When an O atom (bonded to 3 Ga; 3.83 Å from the defect) at interstitial H (charge -1; as H on metal; nearest metals Ga at 1.5 Å, Zn at 2.2 Å, Ga at 2.7 Å, Ga at 3.0 Å and Ga at 3.3 Å) in amorphous Ga-Zn oxide (Ga:Zn = 5:1) is calculated with DFT-r2SCAN (remark: such values missed their lab check; a learned potential made the glass; usually not the lowest form at this charge; includes a lasting rearrangement of the glass), the ¹⁷O quadrupolar coupling constant C_Q is 5.49 MHz and the quadrupole asymmetry parameter η is 0.38.
When an O atom (bonded to 4 In; to 3 In without the defect; 3.64 Å from the defect) at interstitial H (charge +1; as a hydroxyl; nearest metals In at 2.6 Å, In at 2.7 Å, In at 2.7 Å, Zn at 2.9 Å and Ga at 2.9 Å) in a-InGaZnO (In:Ga:Zn = 5:1:6) is calculated with LAK on r²SCAN geometries (remark: such values missed their lab check; a learned potential made the glass; includes a lasting rearrangement of the glass; the sign means little, as η is near 1), the ¹⁷O quadrupolar coupling constant C_Q is -2.38 MHz.
When an O atom (bonded to 2 In and 1 Ga; 2.99 Å from the defect) at an O vacancy (charge +2; the missing O was bonded to 1 In, 1 Ga and 1 Zn; nearest metals Zn at 1.7 Å, Ga at 1.9 Å, In at 2.3 Å, Ga at 3.5 Å and Ga at 3.8 Å) in a-InGaZnO (In:Ga:Zn = 2:3:1) is calculated with LAK on r²SCAN geometries (remark: such values missed their lab check; a learned potential made the glass), the ¹⁷O quadrupolar coupling constant C_Q is 3.14 MHz.
We ran DFT-r2SCAN on an O atom (bonded to 1 In and 2 Ga; 3.50 Å from the defect) at an O vacancy holding one H (charge -1; as H on metal; the missing O was bonded to 4 Zn; nearest metals Zn at 1.6 Å, Zn at 1.8 Å, Zn at 1.8 Å, Zn at 2.3 Å and Zn at 3.1 Å) in amorphous In-Ga-Zn oxide (In:Ga:Zn = 1:3:6) (remark: such values missed their lab check; a learned potential made the glass; metals trap two of the electrons, and in HSE06 such forms are almost never as stable as charge +1) and found that its ¹⁷O quadrupolar coupling constant C_Q is 5.64 MHz and its quadrupole asymmetry parameter η is 0.37.
We ran LAK on r²SCAN geometries on an O atom (bonded to 2 In and 2 Zn; 2.88 Å from the defect) at an O vacancy with one H 3.8 Å away (charge -1; as H on metal; the missing O was bonded to 1 Ga and 2 Zn; the metals nearest to the vacant site are In at 1.6 Å, In at 1.8 Å, Zn at 1.9 Å, Zn at 3.5 Å and In at 3.6 Å) in a-InGaZnO (In:Ga:Zn = 5:1:3) (remark: such values missed their lab check; a learned potential made the glass; it may ionize in a larger cell; metals trap two of the electrons, and in HSE06 such forms are almost never as stable as charge +1) and found that its ¹⁷O quadrupolar coupling constant C_Q is 1.80 MHz.
When an O atom (bonded to 2 Ga and 1 Zn; 3.31 Å from the defect) at an O vacancy (charge +2; the missing O was bonded to 2 Ga and 1 Zn; nearest metals Ga at 2.0 Å, Ga at 2.1 Å, Zn at 2.5 Å, Ga at 3.3 Å and Ga at 3.4 Å) in amorphous gallium-zinc oxide (1:1 Ga:Zn) is calculated with DFT-r2SCAN (remark: such values missed their lab check; a learned potential made the glass), the ¹⁷O quadrupolar coupling constant C_Q is 4.96 MHz and the quadrupole asymmetry parameter η is 0.27.
We ran LAK on r²SCAN geometries on an O atom (bonded to 2 Ga and 1 Zn; 2.64 Å from the defect) at interstitial H (charge -1; as a hydroxyl; nearest metals Zn at 2.4 Å, Zn at 2.5 Å, Zn at 2.5 Å, Ga at 2.5 Å and Zn at 2.9 Å) in a-InGaZnO (In:Ga:Zn = 1:1:2) (remark: such values missed their lab check; a learned potential made the glass; it may ionize in a larger cell; metals trap two of the electrons, and in HSE06 such forms are almost never as stable as charge +1) and found that its ¹⁷O quadrupolar coupling constant C_Q is 5.14 MHz.
We ran HSE06 on r²SCAN geometries on an O atom (bonded to 3 In and 1 Ga; 2.74 Å from the defect) at interstitial H (charge +1; as a hydroxyl; nearest metals In at 2.5 Å, Ga at 2.6 Å, In at 2.7 Å, In at 2.7 Å and In at 2.7 Å) in amorphous In-Ga-Zn oxide (In:Ga:Zn = 3:1:1) (remark: such values missed their lab check; a learned potential made the glass) and found that its ¹⁷O quadrupolar coupling constant C_Q is 2.40 MHz.
We ran HSE06 on r²SCAN geometries on an O atom (bonded to 2 In and 2 Zn; to 1 In and 2 Zn without the defect; 3.04 Å from the defect) at interstitial H (charge -1; as a hydroxyl; nearest metals Zn at 2.5 Å, In at 2.6 Å, In at 2.6 Å, Zn at 2.7 Å and In at 2.9 Å) in amorphous indium-zinc oxide (2:1 In:Zn) (remark: such values missed their lab check; a learned potential made the glass; it may ionize in a larger cell; metals trap two of the electrons, and in HSE06 such forms are almost never as stable as charge +1; includes a lasting rearrangement of the glass) and found that its ¹⁷O quadrupolar coupling constant C_Q is 2.13 MHz.
We ran HSE06 on r²SCAN geometries on an O atom (bonded to 3 In; 3.74 Å from the defect) at interstitial H (charge +1; as a hydroxyl; nearest metals In at 2.5 Å, In at 2.6 Å, In at 2.7 Å, In at 2.8 Å and Zn at 2.9 Å) in amorphous indium-zinc oxide (5:1 In:Zn) (remark: such values missed their lab check; a learned potential made the glass) and found that its ¹⁷O quadrupolar coupling constant C_Q is 5.98 MHz.
When an O atom (of a hydroxyl; neighbours Ga at 1.87 Å (which has 4 O), Ga at 1.94 Å (5 O); H at 0.990 Å; 0.99 Å from the defect) at interstitial H (charge +1; as a hydroxyl; nearest metals Zn at 2.3 Å, Ga at 2.4 Å, Zn at 2.5 Å, Ga at 2.6 Å and Zn at 3.1 Å) in amorphous In-Ga-Zn oxide (In:Ga:Zn = 1:1:4) is calculated with DFT-r2SCAN (remark: such values missed their lab check; a learned potential made the glass; includes a lasting rearrangement of the glass), the ¹⁷O quadrupolar coupling constant C_Q is 7.39 MHz and the quadrupole asymmetry parameter η is 0.59.
We ran HSE06 on r²SCAN geometries on an O atom (bonded to 3 In and 1 Ga; 3.90 Å from the defect) at an O vacancy holding two H (charge +2; as one H on metal and a hydroxyl; the missing O was bonded to 3 Ga; nearest metals Ga at 2.0 Å, Ga at 2.1 Å, Ga at 2.3 Å, Ga at 2.8 Å and Ga at 3.1 Å) in amorphous indium-gallium oxide (1:2 In:Ga) (remark: such values missed their lab check; a learned potential made the glass) and found that its ¹⁷O quadrupolar coupling constant C_Q is 1.46 MHz.
We ran LAK on r²SCAN geometries on an O atom (bonded to 2 In and 2 Zn; 3.45 Å from the defect) at an O vacancy with one H 2.2 Å away (charge -1; as H on metal; the missing O was bonded to 4 Zn; the metals nearest to the vacant site are Zn at 1.6 Å, Zn at 1.6 Å, Zn at 1.9 Å, Zn at 2.3 Å and Zn at 3.4 Å) in amorphous In-Zn oxide (In:Zn = 1:5) (remark: such values missed their lab check; a learned potential made the glass; it may ionize in a larger cell; metals trap two of the electrons, and in HSE06 such forms are almost never as stable as charge +1) and found that its ¹⁷O quadrupolar coupling constant C_Q is 1.99 MHz.
We ran LAK on r²SCAN geometries on an O atom (bonded to 3 In and 1 Ga; 3.78 Å from the defect) at an O vacancy (charge 0; the missing O was bonded to 3 In and 1 Ga; nearest metals In at 1.8 Å, In at 2.0 Å, Ga at 2.1 Å, In at 2.7 Å and Ga at 3.7 Å) in amorphous In-Ga oxide (In:Ga = 3:1) (remark: such values missed their lab check; a learned potential made the glass; it may ionize in a larger cell) and found that its ¹⁷O quadrupolar coupling constant C_Q is 1.83 MHz.
We ran DFT-r2SCAN on an O atom (bonded to 4 Zn at 1.88 to 2.06 Å) in amorphous gallium-zinc oxide (1:2 Ga:Zn) (pristine structure from quench run 5) (remark: such values missed their lab check; a learned potential made the glass; the sign means little, as η is near 1) and found that its ¹⁷O quadrupolar coupling constant C_Q is -1.00 MHz and its quadrupole asymmetry parameter η is 0.91.
When an O atom (bonded to 1 In, 1 Ga and 2 Zn; 2.82 Å from the defect) (the higher in coupling of 2 such) at an O vacancy with one H 3.7 Å away (charge -1; as H on metal; the missing O was bonded to 1 In, 1 Ga and 2 Zn; the metals nearest to the vacant site are Ga at 1.2 Å, Ga at 1.7 Å, Ga at 2.8 Å, Zn at 3.0 Å and In at 3.3 Å) in InGaZnO4 quenched into the amorphous state at 3 K ps⁻¹ is calculated with HSE06 on r²SCAN geometries (remark: such values missed their lab check; a learned potential made the glass; it may ionize in a larger cell; metals trap two of the electrons, and in HSE06 such forms are almost never as stable as charge +1), the ¹⁷O quadrupolar coupling constant C_Q is 3.69 MHz.
We ran LAK on r²SCAN geometries on an O atom (bonded to 4 In; 3.40 Å from the defect) at an O vacancy holding one H (charge +1; as H on metal; the missing O was bonded to 4 In; nearest metals In at 2.0 Å, In at 2.3 Å, In at 2.4 Å, In at 2.5 Å and In at 3.3 Å) in amorphous indium-gallium oxide (2:1 In:Ga) (remark: such values missed their lab check; a learned potential made the glass; includes a lasting rearrangement of the glass) and found that its ¹⁷O quadrupolar coupling constant C_Q is 1.61 MHz.
We ran DFT-r2SCAN on an O atom (bonded to 2 Ga and 1 Zn; 2.62 Å from the defect) at an O vacancy holding one H (charge -1; as H on metal; the missing O was bonded to 2 Ga and 1 Zn; nearest metals Ga at 1.4 Å, Zn at 1.8 Å, Ga at 2.2 Å, Ga at 3.1 Å and Ga at 3.2 Å) in amorphous Ga-Zn oxide (Ga:Zn = 2:1) (remark: such values missed their lab check; a learned potential made the glass; metals trap two of the electrons) and found that its ¹⁷O quadrupolar coupling constant C_Q is 4.39 MHz and its quadrupole asymmetry parameter η is 0.52.
When an O atom (bonded to 1 Ga and 3 Zn at 1.96 to 2.03 Å) in a-InGaZnO (In:Ga:Zn = 2:1:3) (pristine structure from quench run 6) is calculated with DFT-r2SCAN (remark: such values missed their lab check; a learned potential made the glass), the ¹⁷O quadrupolar coupling constant C_Q is -3.16 MHz and the quadrupole asymmetry parameter η is 0.71.
We ran HSE06 on r²SCAN geometries on an O atom (bonded to 3 Ga at 1.83 to 1.90 Å) in amorphous gallium-zinc oxide (1:5 Ga:Zn) (pristine structure from quench run 5) (remark: such values missed their lab check; a learned potential made the glass) and found that its ¹⁷O quadrupolar coupling constant C_Q is 5.88 MHz.
We ran DFT-r2SCAN on an O atom (bonded to 3 Ga; 3.22 Å from the defect) at an O vacancy (charge +2; the missing O was bonded to 2 In and 1 Ga; nearest metals In at 2.1 Å, In at 2.7 Å, Ga at 3.0 Å, Ga at 3.0 Å and Ga at 3.2 Å) in amorphous indium-gallium oxide (1:1 In:Ga) (remark: such values missed their lab check; a learned potential made the glass; includes a lasting rearrangement of the glass) and found that its ¹⁷O quadrupolar coupling constant C_Q is 6.23 MHz and its quadrupole asymmetry parameter η is 0.38.
When an O atom (bonded to 5 Zn; 3.78 Å from the defect) at an O vacancy (charge 0; the missing O was bonded to 2 In and 1 Zn; nearest metals Zn at 1.2 Å, In at 1.9 Å, In at 2.1 Å, Zn at 3.2 Å and Zn at 3.4 Å) in amorphous indium-zinc oxide (1:3 In:Zn) is calculated with HSE06 on r²SCAN geometries (remark: such values missed their lab check; a learned potential made the glass), the ¹⁷O quadrupolar coupling constant C_Q is 2.93 MHz.
When an O atom (bonded to 2 In and 2 Zn at 1.95 to 2.25 Å) in amorphous indium-zinc oxide (1:2 In:Zn) (pristine structure from quench run 3) is calculated with DFT-r2SCAN (remark: such values missed their lab check; a learned potential made the glass), the ¹⁷O quadrupolar coupling constant C_Q is -1.70 MHz and the quadrupole asymmetry parameter η is 0.82.
We ran HSE06 on r²SCAN geometries on an O atom (bonded to 3 Ga; 3.89 Å from the defect) at an O vacancy holding one H (charge -1; as H on metal; the missing O was bonded to 3 Ga; nearest metals Ga at 1.5 Å, Ga at 1.7 Å, Ga at 2.0 Å, Ga at 3.1 Å and Ga at 3.3 Å) in amorphous Ga2O3 (remark: such values missed their lab check; a learned potential made the glass; metals trap two of the electrons) and found that its ¹⁷O quadrupolar coupling constant C_Q is 6.45 MHz.
We ran DFT-r2SCAN on an O atom (bonded to 1 In, 1 Ga and 1 Zn; 2.98 Å from the defect) at interstitial H (charge -1; as H on metal; nearest metals Ga at 1.6 Å, Zn at 1.8 Å, Ga at 2.8 Å, Ga at 2.9 Å and In at 3.1 Å) in a-InGaZnO (In:Ga:Zn = 1:4:1) (remark: such values missed their lab check; a learned potential made the glass; usually not the lowest form at this charge; includes a lasting rearrangement of the glass) and found that its ¹⁷O quadrupolar coupling constant C_Q is -4.85 MHz and its quadrupole asymmetry parameter η is 0.85.
We ran HSE06 on r²SCAN geometries on an O atom (bonded to 4 In at 2.14 to 2.39 Å) in amorphous indium-zinc oxide (1:1 In:Zn) (pristine structure from quench run 7) (remark: such values missed their lab check; a learned potential made the glass) and found that its ¹⁷O quadrupolar coupling constant C_Q is 2.40 MHz.
We ran LAK on r²SCAN geometries on an O atom (bonded to 4 In; 2.87 Å from the defect) at an O vacancy (charge +2; the missing O was bonded to 4 In; nearest metals In at 2.1 Å, In at 2.3 Å, In at 2.6 Å, In at 2.7 Å and In at 3.3 Å) in In2O3 in the amorphous phase (remark: such values missed their lab check; a learned potential made the glass) and found that its ¹⁷O quadrupolar coupling constant C_Q is 2.49 MHz.
When an O atom (bonded to 3 Ga; 3.28 Å from the defect) at an O vacancy holding one H (charge +1; as H on metal; the missing O was bonded to 2 Ga and 1 Zn; nearest metals Ga at 1.7 Å, Zn at 2.2 Å, Ga at 2.9 Å, Ga at 3.0 Å and Zn at 3.3 Å) in a-InGaZnO (In:Ga:Zn = 1:2:1) is calculated with HSE06 on r²SCAN geometries (remark: such values missed their lab check; a learned potential made the glass; includes a lasting rearrangement of the glass), the ¹⁷O quadrupolar coupling constant C_Q is 4.19 MHz.
When an O atom (bonded to 3 In and 1 Zn; 3.10 Å from the defect) at an O vacancy with one H 2.7 Å away (charge -1; as H on metal; the missing O was bonded to 3 In; the metals nearest to the vacant site are Ga at 1.6 Å, In at 2.1 Å, In at 2.1 Å, In at 2.2 Å and In at 3.9 Å) in amorphous In-Ga-Zn oxide (In:Ga:Zn = 10:1:1) is calculated with LAK on r²SCAN geometries (remark: such values missed their lab check; a learned potential made the glass; it may ionize in a larger cell; metals trap two of the electrons, and in HSE06 such forms are almost never as stable as charge +1), the ¹⁷O quadrupolar coupling constant C_Q is 2.15 MHz.
When an O atom (bonded to 1 In, 1 Ga and 1 Zn at 1.94 to 2.03 Å) in a-InGaZnO (In:Ga:Zn = 3:2:1) (pristine structure from quench run 3) is calculated with HSE06 on r²SCAN geometries (remark: such values missed their lab check; a learned potential made the glass), the ¹⁷O quadrupolar coupling constant C_Q is 3.92 MHz.
We ran LAK on r²SCAN geometries on an O atom (bonded to 1 In, 1 Ga and 1 Zn; 2.67 Å from the defect) at interstitial H (charge +1; as a hydroxyl; nearest metals In at 2.5 Å, Zn at 2.5 Å, In at 2.6 Å, In at 2.8 Å and In at 3.0 Å) in a-InGaZnO (In:Ga:Zn = 4:1:1) (remark: such values missed their lab check; a learned potential made the glass) and found that its ¹⁷O quadrupolar coupling constant C_Q is 4.33 MHz.